{"compound": "the reaction CHCHCHCO* + O* → CCHCHCO* + OH* on Rh(111)", "method": "harmonic transition-state theory on r2SCAN+rVV10//rev-vdW-DF2", "remark": "the same calculation in rev-vdW-DF2 missed its lab check on barriers; the slab's lower magnetic state isn't used", "log10 of the forward reaction rate per site in s⁻¹ at unit coverages and 200 °C": 0.0, "log10 of the forward reaction rate per site in s⁻¹ at unit coverages and 300 °C": 2.4, "log10 of the forward reaction rate per site in s⁻¹ at unit coverages and 400 °C": 4.0, "common logarithm of the rate constant of the back reaction in s⁻¹ per site, at 300 °C and unit coverages": 1.4}
{"compound": "the reaction CCHCCHCO* → CHCCHC* + CO* on Ir(111)", "method": "harmonic transition-state theory on RPBE//rev-vdW-DF2", "log10 k_fwd (s⁻¹) at 200 °C": 6.2, "log10 k_fwd (s⁻¹) at 300 °C": 7.5, "log10 k_fwd (s⁻¹) at 400 °C": 8.4, "common logarithm of the rate constant of the back reaction in s⁻¹ per site, at 300 °C and unit coverages": -0.1}
{"compound": "scission of chemisorbed SiF2CH3 into adsorbed SiFCH3 and adsorbed F on CsCl-type RuSi(110) with Ru/Si termination", "method": "harmonic transition-state theory on r2SCAN+rVV10//rev-vdW-DF2", "remark": "the same calculation in rev-vdW-DF2 missed its lab check on barriers", "log10 k_fwd (s⁻¹) at 200 °C": 3.0, "log10 k_fwd (s⁻¹) at 300 °C": 4.6, "log10 k_fwd (s⁻¹) at 400 °C": 5.8, "common logarithm of the rate constant of the back reaction in s⁻¹ per site, at 300 °C and unit coverages": 10.7}
{"compound": "the reaction Ni(CH2CHCH2)2* + H* → Ni(CH2CHCH2)* + CH3CHCH2* on Ni/Si-terminated NiSi(111)", "method": "harmonic transition-state theory on optB88-vdW//rev-vdW-DF2", "remark": "the same calculation in rev-vdW-DF2 missed its lab check on barriers; a much lower path may exist", "log10 of the forward reaction rate per site in s⁻¹ at unit coverages and 200 °C": -2.9, "log10 of the forward reaction rate per site in s⁻¹ at unit coverages and 300 °C": 0.0, "log10 of the forward reaction rate per site in s⁻¹ at unit coverages and 400 °C": 2.0, "common logarithm of the rate constant of the back reaction in s⁻¹ per site, at 300 °C and unit coverages": -8.3}
{"compound": "the reaction Al(N(CH3)2)2(Cp)* → Al(N(CH3)2)(Cp)* + N(CH3)2* on Al-terminated Al3Ti(110)", "method": "harmonic transition-state theory on optB88-vdW//rev-vdW-DF2", "remark": "the same calculation in rev-vdW-DF2 missed its lab check on barriers", "log10 k_fwd (s⁻¹) at 200 °C": 8.8, "log10 k_fwd (s⁻¹) at 300 °C": 9.6, "log10 k_fwd (s⁻¹) at 400 °C": 10.2, "common logarithm of the rate constant of the back reaction in s⁻¹ per site, at 300 °C and unit coverages": 5.0, "log10 of the reactive sticking probability at 300 °C": 0.0}
{"compound": "H atom transfer from adsorbed SiHI to the Si-terminated NbSi2(10-12) surface, leaving SiI*", "method": "harmonic transition-state theory on rev-vdW-DF2", "remark": "this method missed its lab check on barriers", "log10 k_fwd (s⁻¹) at 200 °C": 13.0, "log10 k_fwd (s⁻¹) at 300 °C": 13.1, "log10 k_fwd (s⁻¹) at 400 °C": 13.1}
{"compound": "CCCHCO(ads) → CHCC(ads) + CO(ads) on CoSi2(111) with Si termination", "method": "harmonic transition-state theory on RPBE//rev-vdW-DF2", "log10 k_fwd (s⁻¹) at 200 °C": 4.3, "log10 k_fwd (s⁻¹) at 300 °C": 6.0, "log10 k_fwd (s⁻¹) at 400 °C": 7.2, "common logarithm of the rate constant of the back reaction in s⁻¹ per site, at 300 °C and unit coverages": 2.3}
{"compound": "reaction Ru(C2H5)Cp(CO)2* → Ru(CH3CH)Cp(CO)2* + H* on Ru(0001) precovered with 1.3 (Cp) per nm²", "system": "slab cell with a surface area of 1.59 nm²", "method": "harmonic transition-state theory on optB88-vdW//rev-vdW-DF2", "remark": "the same calculation in rev-vdW-DF2 missed its lab check on clean surfaces' barriers; may be too fast, as any rise to the separated fragments isn't counted", "log10 k_fwd (s⁻¹) at 200 °C": 9.8, "log10 k_fwd (s⁻¹) at 300 °C": 10.3, "log10 k_fwd (s⁻¹) at 400 °C": 10.7, "log10 of the probability of reaction per impinging gas molecule at 300 °C, provided the layer does not block it": 0.0}
{"compound": "CCCCC* dissociation into CCCC* and C* on the Al-terminated γ-TiAl(110) surface", "method": "harmonic transition-state theory on optB88-vdW//rev-vdW-DF2", "remark": "the same calculation in rev-vdW-DF2 missed its lab check on barriers; the saddle has no imaginary mode on a rigid slab", "log10 k_fwd (s⁻¹) at 200 °C": -4.4, "log10 k_fwd (s⁻¹) at 300 °C": -1.3, "log10 k_fwd (s⁻¹) at 400 °C": 0.9, "common logarithm of the rate constant of the back reaction in s⁻¹ per site, at 300 °C and unit coverages": 1.6}
{"compound": "CH2CHCH(ads) → C2H2(ads) + CH2(ads) on δ-Ni2Si(100) with Ni termination, axes b < a < c", "method": "harmonic transition-state theory on optB88-vdW//rev-vdW-DF2", "remark": "the same calculation in rev-vdW-DF2 missed its lab check on barriers; the surface itself rearranges", "log10 k_fwd (s⁻¹) at 200 °C": 0.1, "log10 k_fwd (s⁻¹) at 300 °C": 2.3, "log10 k_fwd (s⁻¹) at 400 °C": 3.8, "common logarithm of the rate constant of the back reaction in s⁻¹ per site, at 300 °C and unit coverages": 7.0}
{"compound": "reaction Si3H8* → SiH3SiH2* + SiH3* on Mo/Si-terminated tetragonal MoSi2(110)", "method": "harmonic transition-state theory on r2SCAN+rVV10//rev-vdW-DF2", "remark": "the same calculation in rev-vdW-DF2 missed its lab check on barriers; an adsorbate has partly split; it probably has a faster way to split", "log10 k_fwd (s⁻¹) at 200 °C": 10.9, "log10 k_fwd (s⁻¹) at 300 °C": 11.1, "log10 k_fwd (s⁻¹) at 400 °C": 11.3, "common logarithm of the rate constant of the back reaction in s⁻¹ per site, at 300 °C and unit coverages": 10.4}
{"compound": "splitting of adsorbed SiH2N(C(CH3)(NCH3))(CH3) into surface-bound SiH2 and N,N'-dimethylacetamidinate fragments on the (111) face of copper", "system": "Me-amd: N,N'-dimethylacetamidinate", "method": "harmonic transition-state theory on optB88-vdW//rev-vdW-DF2", "remark": "the same calculation in rev-vdW-DF2 missed its lab check on barriers", "log10 k_fwd (s⁻¹) at 200 °C": 4.0, "log10 k_fwd (s⁻¹) at 300 °C": 5.5, "log10 k_fwd (s⁻¹) at 400 °C": 6.5, "common logarithm of the rate constant of the back reaction in s⁻¹ per site, at 300 °C and unit coverages": 10.6}
{"compound": "surface step CH3CC* + O* → CH2CC* + OH* on the (110) face of tungsten", "method": "harmonic transition-state theory on r2SCAN+rVV10//rev-vdW-DF2", "remark": "the same calculation in rev-vdW-DF2 missed its lab check on barriers", "log10 of the forward reaction rate per site in s⁻¹ at unit coverages and 200 °C": -5.6, "log10 of the forward reaction rate per site in s⁻¹ at unit coverages and 300 °C": -2.4, "log10 of the forward reaction rate per site in s⁻¹ at unit coverages and 400 °C": -0.2, "common logarithm of the rate constant of the back reaction in s⁻¹ per site, at 300 °C and unit coverages": 10.2}
{"compound": "H atom transfer from adsorbed SiH2F to the Si-terminated Mo3Si(110) surface, leaving SiHF*", "method": "harmonic transition-state theory on rev-vdW-DF2", "remark": "this method missed its lab check on barriers", "log10 k_fwd (s⁻¹) at 200 °C": 12.0, "log10 k_fwd (s⁻¹) at 300 °C": 12.2, "log10 k_fwd (s⁻¹) at 400 °C": 12.4}
{"compound": "the reaction MoO2(NH)* → MoO(NH)* + O* on Mo/N-terminated β-Mo2N(001)", "method": "harmonic transition-state theory on optB88-vdW//rev-vdW-DF2", "remark": "the same calculation in rev-vdW-DF2 missed its lab check on barriers; the saddle has no imaginary mode on a rigid slab", "log10 k_fwd (s⁻¹) at 200 °C": 3.3, "log10 k_fwd (s⁻¹) at 300 °C": 5.0, "log10 k_fwd (s⁻¹) at 400 °C": 6.2, "common logarithm of the rate constant of the back reaction in s⁻¹ per site, at 300 °C and unit coverages": 6.4}
{"compound": "elementary step PtF6* → PtF5* + F* on the Si-terminated (011) surface of PtSi (axes b < a < c)", "method": "harmonic transition-state theory on r2SCAN+rVV10//rev-vdW-DF2", "remark": "the same calculation in rev-vdW-DF2 missed its lab check on barriers; it probably has a faster way to split; further bonds break past the saddle", "log10 k_fwd (s⁻¹) at 200 °C": 12.4, "log10 k_fwd (s⁻¹) at 300 °C": 12.5, "log10 k_fwd (s⁻¹) at 400 °C": 12.6, "common logarithm of the rate constant of the back reaction in s⁻¹ per site, at 300 °C and unit coverages": -11.3, "log10 of the reactive sticking probability at 300 °C": 0.0}
{"compound": "reaction Rh(acac)(CO)2* → Rh(CO)2* + acac* on Si-terminated MnP-type RhSi(011) (axes b < a < c)", "system": "acac: acetylacetonate", "method": "harmonic transition-state theory on rev-vdW-DF2", "remark": "this method missed its lab check on barriers", "log10 k_fwd (s⁻¹) at 200 °C": 11.7, "log10 k_fwd (s⁻¹) at 300 °C": 11.9, "log10 k_fwd (s⁻¹) at 400 °C": 12.0, "common logarithm of the rate constant of the back reaction in s⁻¹ per site, at 300 °C and unit coverages": 4.9, "log10 of the reactive sticking probability at 300 °C": 0.0}
{"compound": "dissociation of adsorbed SiHOC(CH3)(CHC(CH3)(O)) into acac* and SiH* on Ni(111)", "system": "acac: acetylacetonate", "method": "harmonic transition-state theory on optB88-vdW//rev-vdW-DF2", "remark": "the same calculation in rev-vdW-DF2 missed its lab check on barriers", "log10 k_fwd (s⁻¹) at 200 °C": 5.7, "log10 k_fwd (s⁻¹) at 300 °C": 7.0, "log10 k_fwd (s⁻¹) at 400 °C": 7.9, "common logarithm of the rate constant of the back reaction in s⁻¹ per site, at 300 °C and unit coverages": 10.3}
{"compound": "reaction Al(CH2CHCH2)(N(CH3)2)2* → Al(CH2CHCH2)(N(CH3)2)* + N(CH3)2* on Al/Ir-terminated IrAl(110)", "method": "harmonic transition-state theory on r2SCAN+rVV10//rev-vdW-DF2", "remark": "the same calculation in rev-vdW-DF2 missed its lab check on barriers", "log10 k_fwd (s⁻¹) at 200 °C": 3.3, "log10 k_fwd (s⁻¹) at 300 °C": 5.1, "log10 k_fwd (s⁻¹) at 400 °C": 6.4, "common logarithm of the rate constant of the back reaction in s⁻¹ per site, at 300 °C and unit coverages": 5.7, "log10 of the reactive sticking probability at 300 °C": 0.0}
{"compound": "H atom transfer from adsorbed CH2C(CH)CH2 to the Al-terminated RuAl(100) surface, leaving CH2C(C)CH2*", "method": "harmonic transition-state theory on RPBE//rev-vdW-DF2", "remark": "the barrier may be too low, as DFT didn't follow the whole path", "log10 k_fwd (s⁻¹) at 200 °C": -1.2, "log10 k_fwd (s⁻¹) at 300 °C": 1.3, "log10 k_fwd (s⁻¹) at 400 °C": 3.0, "common logarithm of the rate constant of the back reaction in s⁻¹ per site, at 300 °C and unit coverages": 5.1}
{"compound": "dissociation of I from adsorbed SiI2OC(CH3)(CHC(CH3)(O)), leaving SiIOC(CH3)(CHC(CH3)(O))* with I* also adsorbed, on the Si-terminated (111) facet of NiSi2", "method": "harmonic transition-state theory on r2SCAN+rVV10//rev-vdW-DF2", "remark": "the same calculation in rev-vdW-DF2 missed its lab check on barriers", "log10 k_fwd (s⁻¹) at 200 °C": 6.5, "log10 k_fwd (s⁻¹) at 300 °C": 7.6, "log10 k_fwd (s⁻¹) at 400 °C": 8.4, "common logarithm of the rate constant of the back reaction in s⁻¹ per site, at 300 °C and unit coverages": 4.9}
{"compound": "reaction of adsorbed Ta(CH3O)(NH) with adsorbed H to form adsorbed Ta(NH) and CH3OH on the N-terminated (10-11) surface of ε-TaN", "method": "harmonic transition-state theory on optB88-vdW//rev-vdW-DF2", "remark": "the same calculation in rev-vdW-DF2 missed its lab check on barriers; only an estimate, as no saddle converged", "log10 of the forward reaction rate per site in s⁻¹ at unit coverages and 200 °C": -14.3, "log10 of the forward reaction rate per site in s⁻¹ at unit coverages and 300 °C": -9.4, "log10 of the forward reaction rate per site in s⁻¹ at unit coverages and 400 °C": -5.9, "common logarithm of the rate constant of the back reaction in s⁻¹ per site, at 300 °C and unit coverages": 9.4}
{"compound": "cleavage of the acetylacetonate ligand from adsorbed Al(C2H5)2(acac) on Al/Rh-terminated RhAl(110) (both fragments remaining adsorbed)", "system": "acac: acetylacetonate", "method": "harmonic transition-state theory on r2SCAN+rVV10//rev-vdW-DF2", "remark": "the same calculation in rev-vdW-DF2 missed its lab check on barriers; only an estimate, as no saddle converged", "log10 k_fwd (s⁻¹) at 200 °C": 0.5, "log10 k_fwd (s⁻¹) at 300 °C": 3.0, "log10 k_fwd (s⁻¹) at 400 °C": 4.7, "common logarithm of the rate constant of the back reaction in s⁻¹ per site, at 300 °C and unit coverages": 8.1, "log10 of the reactive sticking probability at 300 °C": -0.9}
{"compound": "the reaction Mo((CH3)3CN)(N(CH3)2)* → Mo(N(CH3)2)* + (CH3)3CN* on Mo(110)", "method": "harmonic transition-state theory on RPBE//rev-vdW-DF2", "remark": "no saddle was found on the path", "log10 k_fwd (s⁻¹) at 200 °C": 12.2, "log10 k_fwd (s⁻¹) at 300 °C": 12.5, "log10 k_fwd (s⁻¹) at 400 °C": 12.7, "common logarithm of the rate constant of the back reaction in s⁻¹ per site, at 300 °C and unit coverages": 9.2}
{"compound": "bond-breaking step that turns adsorbed SiFI into adsorbed SiI plus fluorine adatom on Co/Si-terminated CoSi(100)", "method": "harmonic transition-state theory on r2SCAN+rVV10//rev-vdW-DF2", "remark": "the same calculation in rev-vdW-DF2 missed its lab check on barriers; the slab's lower magnetic state isn't used", "log10 k_fwd (s⁻¹) at 200 °C": 4.2, "log10 k_fwd (s⁻¹) at 300 °C": 5.7, "log10 k_fwd (s⁻¹) at 400 °C": 6.7, "common logarithm of the rate constant of the back reaction in s⁻¹ per site, at 300 °C and unit coverages": 7.3}
{"compound": "reaction Cu(dmap)* → Cu* + dmap* on Al-terminated θ-CuAl2(001)", "system": "dmap: 1-dimethylamino-2-propoxide", "method": "harmonic transition-state theory on r2SCAN+rVV10//rev-vdW-DF2", "remark": "the same calculation in rev-vdW-DF2 missed its lab check on barriers; the saddle has no imaginary mode on a rigid slab; the surface itself rearranges", "log10 k_fwd (s⁻¹) at 200 °C": 8.6, "log10 k_fwd (s⁻¹) at 300 °C": 9.3, "log10 k_fwd (s⁻¹) at 400 °C": 9.8}
{"compound": "reaction TiCp(NH)* → TiCpN* + H* on N/Ti-terminated TiN(100)", "method": "harmonic transition-state theory on r2SCAN+rVV10//rev-vdW-DF2", "remark": "the same calculation in rev-vdW-DF2 missed its lab check on barriers; the barrier may be too low, as DFT didn't follow the whole path", "log10 k_fwd (s⁻¹) at 200 °C": 1.5, "log10 k_fwd (s⁻¹) at 300 °C": 3.4, "log10 k_fwd (s⁻¹) at 400 °C": 4.8, "common logarithm of the rate constant of the back reaction in s⁻¹ per site, at 300 °C and unit coverages": 10.5}
{"compound": "elementary step Ta(CH3)3Cl2(ads) + H(ads) → Ta(CH3)2Cl2(ads) + CH4(ads) on the Si-terminated (10-12) surface of TaSi2", "method": "harmonic transition-state theory on r2SCAN+rVV10//rev-vdW-DF2", "remark": "the same calculation in rev-vdW-DF2 missed its lab check on barriers", "log10 of the forward reaction rate per site in s⁻¹ at unit coverages and 200 °C": 3.2, "log10 of the forward reaction rate per site in s⁻¹ at unit coverages and 300 °C": 5.0, "log10 of the forward reaction rate per site in s⁻¹ at unit coverages and 400 °C": 6.3}
{"compound": "ligand loss from Al(N(CH3)2)2F* to give Al(N(CH3)2)F* and N(CH3)2* on aluminum/cobalt-terminated CoAl(110)", "method": "harmonic transition-state theory on rev-vdW-DF2", "remark": "this method missed its lab check on barriers; the barrier may be far too high, as the path may not begin at the reactant's lowest pose", "log10 k_fwd (s⁻¹) at 200 °C": 6.9, "log10 k_fwd (s⁻¹) at 300 °C": 7.8, "log10 k_fwd (s⁻¹) at 400 °C": 8.5, "common logarithm of the rate constant of the back reaction in s⁻¹ per site, at 300 °C and unit coverages": 7.5, "log10 of the reactive sticking probability at 300 °C": 0.0}
{"compound": "the reaction Pt(acac)2* → Pt(acac)* + acac* on Pt(111)", "system": "acac: acetylacetonate", "method": "harmonic transition-state theory on r2SCAN+rVV10//rev-vdW-DF2", "remark": "the same calculation in rev-vdW-DF2 missed its lab check on barriers; DFT didn't follow the whole path; the saddle is mainly another motion than the bond's breaking", "log10 k_fwd (s⁻¹) at 200 °C": 3.9, "log10 k_fwd (s⁻¹) at 300 °C": 5.8, "log10 k_fwd (s⁻¹) at 400 °C": 7.2, "common logarithm of the rate constant of the back reaction in s⁻¹ per site, at 300 °C and unit coverages": 8.6, "log10 of the reactive sticking probability at 300 °C": 0.0}
{"compound": "reaction Sc(Cp)* → Sc(cyclo[CCHCHCHCH])* + H* on Al/Sc-terminated Al3Sc(111) precovered with 13.8 Al per nm²", "system": "slab cell with a surface area of 1.16 nm²", "method": "harmonic transition-state theory on rev-vdW-DF2", "remark": "this method missed its lab check on clean surfaces' barriers", "log10 k_fwd (s⁻¹) at 200 °C": -3.0, "log10 k_fwd (s⁻¹) at 300 °C": -0.3, "log10 k_fwd (s⁻¹) at 400 °C": 1.6}